Computed values

| Crystal | Symmetry | Method | Gutzwiller mass enhancement m*/m | Gutzwiller linear specific-heat coefficient γ per f.u. [mJ/(mol K²)] | Single-axis root-mean-square local moment of the most magnetic atom in the Gutzwiller approximation [μ_B] |
|---|---|---|---|---|---|
| Zr3Ru4In | Im-3m | r2SCAN+Gutzwiller | 1.03 | 5.7 | 1.40 |